Relaxed structures from a DFT study of these cases:
- C on O's site with added H near the interface of amorphous SiO2 on β-Ga2O3(-201)
- C on O's site near the interface of amorphous SiO2 on β-Ga2O3(-201)

They can include metastable forms and reference structures, such as a clean host or a free molecule. Learned potentials proposed many of the starting structures, and made any amorphous part.

A periodic cell (CGa60HO155Si33, charge +5), relaxed in r2SCAN:
250
Lattice="10.5862 0 0 0.3246 10.5813 0 0 0 27.0751" pbc="T T T"
Ga 8.068 0.525 0.283
Ga 4.151 6.755 0.256
Ga 10.364 2.835 0.508
Ga 1.829 4.722 0.613
O 9.821 1.081 0.816
O 8.116 9.338 0.842
O 3.566 5.121 0.914
O 5.859 7.103 0.892
O 9.069 6.522 1.029
Ga 6.434 8.779 1.13
O 2.096 0.329 1.186
O 1.456 3.046 1.204
O 10.833 8.852 1.206
O 3.092 7.941 1.322
O 7.034 1.569 1.362
O 4.156 2.338 1.41
O 6.376 4.461 1.411
O 5.186 10.045 1.398
O 9.185 3.809 1.508
O 0.926 5.907 1.673
Ga 4.639 4.032 2.13
Ga 0.214 0.04 2.194
Ga 5.372 1.145 2.178
Ga 7.542 3.197 2.153
Ga 9.111 8.372 2.173
Ga 6.663 6.074 2.307
Ga 3.577 9.555 2.291
Ga 2.535 2.043 2.371
Ga 1.539 7.499 2.351
Ga 9.791 5.398 2.459
O 7.276 7.944 2.921
O 9.59 9.991 3.193
O 0.858 1.44 3.323
O 5.863 2.819 3.315
O 1.792 9.245 3.268
O 3.55 0.679 3.391
O 8.062 5.295 3.415
O 10.154 7.241 3.372
O 3.123 3.571 3.488
O 5.208 5.583 3.457
O 6.359 0.1 3.582
O 8.562 2.299 3.625
O 4.565 8.514 3.638
O 0.184 4.365 3.76
O 2.373 6.504 3.789
Ga 8.07 0.581 3.938
Ga 10.291 2.64 4.092
Ga 1.927 4.759 4.145
Ga 6.254 9.001 4.111
Ga 4.118 6.828 4.168
Ga 5.678 3.042 5.05
Ga 1.69 9.32 5.116
Ga 3.474 0.918 5.2
Ga 7.868 5.174 5.222
Ga 10.082 7.206 5.2
O 3.307 9.829 5.85
O 7.986 0.637 5.869
O 5.134 1.432 5.857
O 7.309 3.532 5.863
O 9.527 5.605 5.94
O 1.115 7.737 5.908
O 10.173 2.746 6.021
O 8.88 8.385 5.969
O 6.135 9.114 5.985
O 0.537 10.502 5.952
O 2.341 2.082 6.097
O 1.777 4.861 6.071
O 6.707 6.33 6.082
O 3.961 6.971 6.063
O 4.699 4.047 6.335
Ga 9.5 9.984 6.752
Ga 6.227 0.262 6.904
Ga 8.438 2.365 6.895
Ga 0.799 1.444 7.001
Ga 10.58 4.469 7.05
Ga 2.192 6.608 7.007
Ga 7.354 7.849 7.025
Ga 4.365 8.777 7
Ga 2.858 3.62 7.141
Ga 5.151 5.842 7.125
O 9.62 1.06 7.922
O 6.865 1.821 7.931
Ga 5.582 3.097 7.856
O 7.782 9.625 7.933
O 5.575 7.591 8.047
O 3.351 5.388 8.075
O 2.859 8.122 8.138
O 5.039 10.306 8.132
O 1.126 3.271 8.163
O 9.031 3.84 8.197
O 0.665 5.973 8.185
O 10.524 8.861 8.346
O 1.8 0.439 8.356
O 3.926 2.623 8.448
O 8.325 6.788 8.41
O 6.115 4.742 8.485
Ga 3.509 0.899 8.926
Ga 7.863 5.061 8.892
Ga 10.056 7.098 8.921
Ga 1.727 9.32 8.881
H 10.024 9.389 9.129
Ga 9.468 1.239 9.728
Ga 7.634 9.746 9.736
Ga 5.234 7.925 9.831
Ga 3.071 5.627 9.879
Ga 0.88 3.504 10.016
O 9.422 10 10.156
O 4.718 6.244 10.379
O 6.946 8.259 10.471
O 6.779 0.795 10.601
C 7.73 1.658 10.603
O 0.385 1.819 10.557
O 2.547 4.021 10.615
O 1.987 6.875 10.723
O 4.176 9.113 10.708
O 1.342 9.474 10.721
O 3.243 1.151 10.779
O 7.685 5.233 10.841
O 9.843 7.289 10.797
O 10.392 4.6 11.187
O 7.611 2.619 11.431
Ga 5.83 5.272 11.432
Ga 8.025 7.163 11.651
Ga 2.695 8.418 11.707
Ga 10.264 9.171 11.7
Ga 3.475 2.779 11.773
O 5.1 3.688 11.8
Ga 0.648 6.194 11.83
Ga 1.357 0.766 11.914
Ga 4.45 10.5 12.156
Ga 8.766 4.29 12.267
O 8.613 8.802 12.496
O 10.248 0.254 12.636
O 6.372 6.584 12.575
O 1.926 2.396 12.831
Ga 6.202 2.351 12.824
O 2.767 10.039 12.765
O 4.611 1.54 12.925
O 3.688 7.311 12.915
O 0.652 7.887 12.96
O 8.88 6.037 13.141
O 5.671 9.463 13.122
O 1.735 5.3 13.168
O 9.734 3.06 13.361
O 7.428 0.891 13.553
O 7.079 3.806 13.604
Ga 7.419 9.647 13.579
Ga 9.222 1.319 13.688
Ga 0.936 3.676 13.703
Ga 5.403 7.718 13.682
Ga 2.972 6.372 14.268
O 7.227 7.949 14.525
Si 8.306 6.705 14.588
Si 0.415 8.034 14.584
O 0.771 9.544 14.967
Si 6.943 4.063 15.229
O 9.615 7.471 15.17
O 1.472 6.973 15.278
O 4.521 7.299 15.299
O 0.582 4.262 15.405
O 7.732 5.467 15.472
O 9.257 0.671 15.577
O 5.364 4.208 15.635
O 7.503 2.68 15.864
O 2.951 5.274 15.928
Si 1.271 5.488 16.136
Si 0.463 10.557 16.197
O 1.129 1.223 16.37
O 3.152 2.856 16.414
Si 8.025 1.333 16.587
Si 4.05 4.168 16.595
Si 4.67 8.022 16.779
O 6.864 0.267 16.898
O 3.717 9.345 16.87
O 6.221 8.455 17.015
Si 2.108 2.071 17.389
O 0.609 5.908 17.477
O 0.351 9.615 17.464
O 8.931 1.679 17.845
O 4.155 7.061 17.972
Si 6.664 9.69 17.989
O 4.348 4.527 18.125
O 3.072 1.112 18.216
O 8.175 4.16 18.263
Si 3.711 10.129 18.328
O 1.291 3.043 18.382
O 6.391 6.075 18.801
O 5.279 10.033 18.799
Si 4.791 5.906 18.928
O 9.014 6.488 18.941
Si 8.488 2.746 18.998
Si 10.618 6.308 18.957
Si 0.847 9.274 19.005
O 7.891 9.374 18.981
Si 7.811 5.442 19.213
O 2.431 9.563 19.152
O 0.694 7.709 19.319
O 7.076 2.222 19.576
Si 0.652 3.484 19.845
O 0.514 5.099 19.889
O 10.36 10.134 19.855
O 9.759 2.829 19.977
Si 8.828 9.716 20.29
O 4.254 5.97 20.432
O 7.746 4.889 20.711
Si 6.781 1.553 21.042
O 7.793 0.309 21.107
O 5.24 1.083 21.103
O 1.547 3.031 21.075
O 9.039 8.465 21.286
O 3.169 10.4 21.707
Si 4.331 5.612 22.047
O 7.221 2.661 22.127
Si 7.184 4.28 22.116
Si 4.061 0.837 22.185
O 5.63 4.679 22.26
O 2.966 4.826 22.439
Si 2.302 3.355 22.479
O 0.842 8.808 22.489
O 3.476 2.274 22.598
Si 9.795 8.6 22.73
Si 2.1 9.803 22.829
O 4.517 6.915 22.986
O 8.179 4.863 23.229
O 1.127 0.557 23.449
O 9.21 9.947 23.433
O 4.755 0.225 23.51
O 9.353 7.275 23.549
O 1.264 3.15 23.734
O 3.062 9.169 23.959
Si 8.262 6.203 24.13
O 6.765 6.746 24.27
Si 0.755 1.768 24.413
Si 5.213 7.133 24.464
Si 4.383 9.873 24.619
O 9.754 1.609 24.692
Si 8.917 0.189 24.813
O 5.361 8.673 25.017
O 7.588 0.588 25.615
O 8.733 5.774 25.605
O 4.306 6.404 25.577
O 9.944 9.693 25.849
O 3.656 0.166 25.937
O 1.414 1.548 25.92
O 0.302 7.211 26.255
O 1.835 9.418 26.279
Si 2.194 0.27 26.595
O 0.21 4.606 26.643
Si 0.414 8.774 26.608
Si 9.857 6.019 26.699

A periodic cell (CGa60HO155Si33, charge +5), relaxed in r2SCAN:
250
Lattice="10.5862 0 0 0.3246 10.5813 0 0 0 27.0751" pbc="T T T"
Ga 4.132 6.757 0.244
Ga 8.061 0.529 0.28
Ga 10.358 2.835 0.507
Ga 1.81 4.728 0.613
O 9.815 1.081 0.814
O 8.102 9.339 0.834
O 3.548 5.125 0.909
O 5.84 7.097 0.883
O 9.036 6.51 1.029
Ga 6.42 8.773 1.092
O 2.093 0.329 1.181
O 1.449 3.051 1.207
O 10.812 8.854 1.2
O 3.076 7.949 1.301
O 7.032 1.57 1.365
O 4.152 2.337 1.402
O 6.37 4.463 1.402
O 5.187 10.045 1.404
O 9.186 3.796 1.533
O 0.896 5.926 1.646
Ga 4.63 4.035 2.102
Ga 0.202 0.036 2.19
Ga 5.371 1.144 2.178
Ga 7.537 3.199 2.162
Ga 9.094 8.375 2.169
Ga 6.652 6.073 2.305
Ga 1.53 7.502 2.341
Ga 3.564 9.556 2.281
Ga 2.532 2.044 2.364
Ga 9.774 5.406 2.468
O 7.264 7.931 2.906
O 1.775 9.252 3.25
O 9.573 9.994 3.192
O 0.854 1.439 3.314
O 5.862 2.819 3.294
O 3.553 0.688 3.389
O 8.033 5.261 3.428
O 10.118 7.236 3.364
O 3.127 3.565 3.501
O 5.199 5.579 3.463
O 6.356 0.107 3.613
O 4.548 8.511 3.617
O 8.545 2.298 3.666
O 0.187 4.372 3.746
O 2.375 6.488 3.749
Ga 8.073 0.572 3.986
Ga 10.29 2.649 4.064
Ga 6.24 8.991 4.078
Ga 1.925 4.76 4.154
Ga 4.103 6.832 4.169
Ga 5.606 3.088 5.003
Ga 1.641 9.346 5.101
Ga 3.445 0.942 5.195
Ga 7.821 5.159 5.238
Ga 10.027 7.229 5.195
O 1.095 7.731 5.83
O 3.265 9.855 5.825
O 7.95 0.659 5.931
O 5.109 1.486 5.873
O 7.224 3.511 5.928
O 9.482 5.614 5.924
O 8.819 8.416 5.939
O 0.479 10.532 5.92
O 10.182 2.772 5.997
O 6.094 9.095 5.953
O 2.311 2.111 6.081
O 1.736 4.893 6.072
O 6.663 6.334 6.069
O 3.915 7.009 6.059
O 4.627 4.108 6.272
Ga 6.177 0.198 6.8
Ga 8.493 2.378 6.839
Ga 9.521 9.932 6.875
Ga 0.776 1.444 6.969
Ga 2.124 6.66 7.03
Ga 7.324 7.853 7.01
Ga 4.284 8.803 7.018
Ga 2.779 3.657 7.142
Ga 10.544 4.523 7.07
Ga 5.098 5.903 7.12
Ga 5.478 3.197 7.744
O 9.588 1.107 7.928
O 7.725 9.659 7.941
O 6.746 1.846 7.96
O 5.543 7.626 8.045
O 8.971 3.856 8.137
O 3.325 5.42 8.072
O 2.793 8.171 8.127
O 4.99 10.351 8.059
O 1.089 3.312 8.175
O 0.606 6.02 8.175
O 10.506 8.862 8.192
O 1.746 0.465 8.342
O 3.882 2.646 8.409
O 6.091 4.767 8.447
O 8.29 6.819 8.398
Ga 1.575 9.346 8.844
Ga 3.46 0.912 8.898
H 6.723 1.518 8.875
Ga 7.844 5.091 8.876
Ga 10.024 7.231 8.888
Ga 9.583 1.169 9.752
Ga 5.287 7.917 9.849
Ga 7.77 9.682 9.753
Ga 3.106 5.628 9.888
Ga 0.917 3.507 10.038
O 9.446 10.042 10.278
O 4.763 6.23 10.374
O 6.832 0.873 10.478
O 6.993 8.248 10.493
C 7.84 1.687 10.606
O 0.464 1.813 10.582
O 2.593 4.015 10.614
O 2.02 6.866 10.724
O 4.235 9.107 10.711
O 1.375 9.466 10.721
O 3.297 1.145 10.757
O 7.708 5.21 10.827
O 9.859 7.28 10.791
O 10.425 4.587 11.2
Ga 5.865 5.255 11.442
O 7.708 2.594 11.479
Ga 8.07 7.144 11.672
Ga 2.731 8.418 11.676
Ga 10.301 9.165 11.703
Ga 3.522 2.761 11.762
O 5.163 3.647 11.759
Ga 0.669 6.197 11.818
Ga 1.401 0.757 11.952
Ga 4.5 10.48 12.139
Ga 8.809 4.271 12.274
O 8.666 8.761 12.548
O 6.402 6.568 12.581
O 10.311 0.241 12.682
Ga 6.245 2.326 12.834
O 1.983 2.394 12.842
O 2.818 10.026 12.759
O 4.652 1.519 12.913
O 3.718 7.304 12.902
O 0.68 7.87 12.962
O 8.902 6.009 13.149
O 5.713 9.45 13.126
O 1.761 5.294 13.161
O 9.774 3.048 13.379
O 7.467 0.868 13.544
O 7.097 3.789 13.613
Ga 7.459 9.619 13.597
Ga 9.261 1.305 13.7
Ga 0.976 3.669 13.707
Ga 5.427 7.707 13.682
Ga 2.99 6.369 14.254
O 7.245 7.921 14.544
Si 8.327 6.681 14.599
Si 0.435 8.015 14.583
O 0.792 9.52 14.98
Si 6.963 4.042 15.238
O 9.64 7.443 15.177
O 1.499 6.96 15.28
O 4.532 7.296 15.295
O 0.613 4.252 15.409
O 7.756 5.442 15.484
O 9.273 0.648 15.589
O 5.385 4.186 15.643
O 7.522 2.656 15.866
O 2.98 5.262 15.926
Si 1.302 5.479 16.139
Si 0.48 10.536 16.205
O 1.144 1.204 16.374
O 3.164 2.843 16.422
Si 8.04 1.311 16.594
Si 4.067 4.154 16.598
Si 4.677 8.012 16.777
O 6.874 0.25 16.9
O 3.725 9.335 16.876
O 6.227 8.442 17.019
Si 2.119 2.056 17.394
O 0.641 5.898 17.482
O 0.364 9.598 17.476
O 8.938 1.659 17.857
O 4.163 7.047 17.968
Si 6.672 9.675 17.991
O 4.364 4.513 18.129
O 3.081 1.099 18.226
O 8.181 4.145 18.261
Si 3.721 10.117 18.334
O 1.295 3.025 18.385
O 6.402 6.068 18.802
O 5.29 10.02 18.805
Si 4.802 5.896 18.925
O 9.03 6.471 18.933
Si 8.492 2.734 19.001
Si 10.635 6.293 18.957
Si 0.859 9.258 19.015
O 7.901 9.361 18.982
Si 7.822 5.431 19.209
O 2.443 9.548 19.162
O 0.704 7.695 19.332
O 7.076 2.217 19.578
Si 0.657 3.469 19.846
O 0.523 5.083 19.892
O 10.37 10.12 19.864
O 9.762 2.818 19.982
Si 8.835 9.706 20.29
O 4.259 5.964 20.428
O 7.757 4.88 20.708
Si 6.784 1.545 21.043
O 7.799 0.303 21.102
O 5.243 1.073 21.11
O 1.554 3.013 21.075
O 9.037 8.456 21.29
O 3.168 10.394 21.713
Si 4.334 5.605 22.041
O 7.224 2.653 22.128
Si 7.188 4.274 22.112
Si 4.063 0.827 22.191
O 5.635 4.675 22.255
O 2.971 4.816 22.433
Si 2.307 3.345 22.478
O 0.837 8.803 22.496
O 3.48 2.264 22.609
Si 9.79 8.595 22.734
Si 2.097 9.796 22.833
O 4.514 6.91 22.982
O 8.179 4.86 23.227
O 9.203 9.946 23.432
O 4.755 0.209 23.515
O 1.128 0.55 23.458
O 9.347 7.274 23.557
O 1.264 3.145 23.731
O 3.058 9.156 23.962
Si 8.255 6.198 24.129
O 6.758 6.743 24.266
Si 0.751 1.767 24.411
Si 5.205 7.123 24.461
Si 4.377 9.862 24.622
O 9.749 1.609 24.686
Si 8.906 0.193 24.808
O 5.351 8.66 25.031
O 7.58 0.597 25.612
O 8.717 5.767 25.607
O 4.295 6.389 25.569
O 9.926 9.695 25.849
O 3.646 0.158 25.937
O 1.406 1.551 25.922
O 0.277 7.21 26.255
O 1.815 9.42 26.275
Si 2.182 0.268 26.591
O 0.189 4.598 26.643
Si 0.395 8.774 26.604
Si 9.837 6.015 26.703

A periodic cell (CGa60HO155Si33, charge +5), relaxed in r2SCAN:
250
Lattice="10.5862 0 0 0.3246 10.5813 0 0 0 27.0751" pbc="T T T"
Ga 8.063 0.538 0.286
Ga 4.15 6.76 0.261
Ga 10.36 2.845 0.52
Ga 1.829 4.728 0.615
O 9.822 1.087 0.807
O 8.116 9.347 0.833
O 3.565 5.127 0.915
O 5.861 7.11 0.884
O 9.057 6.525 1.022
Ga 6.436 8.786 1.137
O 2.1 0.332 1.184
O 1.459 3.049 1.197
O 10.831 8.857 1.198
O 7.024 1.589 1.345
O 3.093 7.953 1.314
O 4.159 2.348 1.414
O 6.375 4.466 1.415
O 5.191 10.056 1.403
O 9.182 3.815 1.52
O 0.915 5.923 1.653
Ga 4.638 4.041 2.138
Ga 0.214 0.049 2.191
Ga 5.378 1.156 2.184
Ga 7.539 3.199 2.163
Ga 9.108 8.387 2.17
Ga 6.661 6.082 2.304
Ga 1.536 7.51 2.342
Ga 3.577 9.565 2.289
Ga 2.538 2.054 2.372
Ga 9.786 5.413 2.46
O 7.27 7.957 2.914
O 9.594 9.998 3.188
O 0.858 1.454 3.314
O 5.862 2.83 3.324
O 1.791 9.261 3.253
O 3.555 0.691 3.39
O 8.058 5.306 3.415
O 10.146 7.25 3.358
O 3.121 3.582 3.488
O 5.207 5.598 3.456
O 6.378 0.116 3.586
O 8.558 2.29 3.63
O 4.565 8.529 3.632
O 0.182 4.377 3.751
O 2.38 6.506 3.757
Ga 8.092 0.57 3.993
Ga 10.286 2.652 4.085
Ga 1.923 4.773 4.14
Ga 6.253 9.021 4.108
Ga 4.114 6.844 4.161
Ga 5.69 3.045 5.061
Ga 1.667 9.357 5.101
Ga 3.476 0.935 5.196
Ga 7.863 5.185 5.22
Ga 10.059 7.242 5.188
O 1.123 7.742 5.842
O 3.288 9.853 5.84
O 7.999 0.631 5.909
O 5.133 1.441 5.868
O 7.314 3.544 5.875
O 9.518 5.636 5.934
O 8.847 8.416 5.932
O 0.517 10.539 5.926
O 10.168 2.771 6.009
O 6.116 9.136 5.978
O 2.345 2.105 6.086
O 1.767 4.885 6.061
O 6.696 6.331 6.084
O 3.945 6.995 6.055
O 4.705 4.059 6.342
Ga 6.236 0.274 6.914
Ga 8.443 2.359 6.9
Ga 9.544 9.945 6.857
Ga 0.786 1.467 6.974
Ga 10.577 4.504 7.032
Ga 2.163 6.652 6.999
Ga 7.34 7.875 6.996
Ga 4.336 8.799 6.987
Ga 2.852 3.641 7.125
Ga 5.133 5.865 7.118
O 9.62 1.095 7.929
O 6.855 1.847 7.943
Ga 5.573 3.12 7.868
O 7.756 9.636 7.938
O 3.34 5.41 8.045
O 5.567 7.618 8.022
O 1.116 3.289 8.131
O 5.014 10.31 8.139
O 9.043 3.869 8.19
O 0.651 6.002 8.2
O 2.838 8.161 8.152
O 10.53 8.865 8.191
O 1.768 0.472 8.347
O 8.307 6.833 8.397
O 3.912 2.643 8.459
O 6.099 4.771 8.521
Ga 7.873 5.1 8.834
Ga 1.599 9.353 8.814
Ga 3.478 0.909 8.9
Ga 10.046 7.229 8.853
Ga 9.483 1.172 9.736
Ga 7.709 9.718 9.737
Ga 3.006 5.701 9.817
Ga 5.231 8.031 9.776
Ga 0.807 3.522 9.953
O 4.641 6.366 10.321
O 9.399 10.033 10.275
O 6.941 8.274 10.489
O 6.765 0.81 10.588
C 7.722 1.65 10.584
O 0.36 1.847 10.575
O 2.46 4.093 10.562
O 1.966 6.923 10.727
O 1.364 9.516 10.717
O 3.205 1.181 10.769
O 7.674 5.243 10.803
O 9.84 7.288 10.779
O 4.23 9.173 10.765
O 10.372 4.59 11.195
Ga 5.802 5.38 11.262
O 7.598 2.633 11.419
Ga 8.038 7.138 11.613
Ga 3.357 2.841 11.668
O 4.972 3.826 11.661
Ga 2.711 8.452 11.682
Ga 10.275 9.147 11.658
Ga 0.634 6.201 11.799
Ga 1.375 0.743 11.855
Ga 8.769 4.261 12.217
Ga 4.481 10.523 12.181
O 6.352 6.579 12.528
O 8.653 8.727 12.545
Ga 6.051 2.616 12.567
O 10.287 0.222 12.67
O 1.917 2.402 12.82
O 2.794 10.058 12.776
O 4.656 1.588 12.882
O 3.665 7.307 12.905
O 0.651 7.865 12.959
O 1.723 5.295 13.149
O 8.865 5.97 13.129
O 5.67 9.468 13.229
O 9.711 3.047 13.388
O 7.03 3.765 13.601
Ga 7.432 9.447 13.624
O 7.502 0.736 13.699
Ga 0.926 3.682 13.684
Ga 5.366 7.676 13.655
Ga 9.358 1.29 13.752
Ga 2.95 6.353 14.246
H 7.015 1.151 14.435
Si 8.322 6.601 14.588
O 7.205 7.808 14.556
Si 0.408 7.991 14.575
O 0.776 9.492 14.987
Si 6.94 3.986 15.23
O 9.613 7.409 15.16
O 1.47 6.939 15.283
O 4.505 7.285 15.294
O 0.59 4.237 15.404
O 7.785 5.35 15.481
O 9.331 0.66 15.635
O 5.383 4.149 15.676
O 7.499 2.551 15.803
O 2.964 5.24 15.919
Si 1.285 5.457 16.141
Si 0.526 10.495 16.231
O 1.195 1.153 16.413
O 3.164 2.832 16.461
Si 4.054 4.15 16.619
Si 8.095 1.292 16.652
Si 4.673 8.012 16.768
O 6.931 0.217 16.914
O 3.74 9.348 16.88
O 6.232 8.437 17
Si 2.138 2.032 17.439
O 0.64 5.873 17.493
O 0.378 9.555 17.491
O 8.972 1.694 17.895
O 4.164 7.06 17.971
Si 6.694 9.639 18.002
O 4.356 4.53 18.142
O 3.118 1.094 18.274
O 8.162 4.145 18.258
O 1.284 2.989 18.413
Si 3.744 10.105 18.354
O 6.404 6.087 18.802
O 5.316 9.994 18.813
Si 4.801 5.913 18.936
O 9.041 6.459 18.943
Si 8.486 2.759 19.039
Si 10.645 6.276 18.972
Si 0.878 9.235 19.036
O 7.923 9.326 18.987
Si 7.816 5.437 19.211
O 2.461 9.531 19.168
O 0.723 7.672 19.351
O 7.071 2.212 19.581
Si 0.66 3.457 19.875
O 0.543 5.072 19.906
O 10.385 10.107 19.868
O 9.751 2.842 20.021
Si 8.85 9.691 20.301
O 4.266 5.98 20.437
O 7.747 4.863 20.7
Si 6.784 1.535 21.049
O 7.806 0.297 21.089
O 5.248 1.059 21.107
O 1.558 2.996 21.095
O 9.054 8.446 21.299
O 3.178 10.391 21.713
O 7.227 2.647 22.129
Si 7.189 4.268 22.119
Si 4.339 5.608 22.052
Si 4.07 0.824 22.197
O 5.636 4.67 22.254
O 2.974 4.816 22.43
Si 2.319 3.342 22.493
O 0.85 8.8 22.502
O 3.499 2.267 22.607
Si 9.803 8.592 22.749
Si 2.108 9.796 22.841
O 4.522 6.908 22.991
O 8.19 4.859 23.218
O 1.139 0.557 23.446
O 9.212 9.947 23.429
O 4.767 0.214 23.518
O 9.356 7.269 23.562
O 1.281 3.145 23.745
O 3.074 9.161 23.965
Si 8.266 6.191 24.136
O 6.766 6.726 24.267
Si 0.765 1.762 24.419
Si 5.218 7.123 24.472
Si 4.395 9.863 24.629
O 9.762 1.607 24.682
Si 8.921 0.191 24.813
O 5.377 8.664 25.017
O 7.594 0.593 25.611
O 8.734 5.756 25.607
O 4.303 6.402 25.58
O 9.951 9.691 25.837
O 3.666 0.154 25.944
O 1.427 1.539 25.917
O 0.294 7.21 26.247
O 1.838 9.415 26.275
Si 2.2 0.263 26.598
O 0.207 4.603 26.643
Si 0.414 8.773 26.605
Si 9.855 6.017 26.703
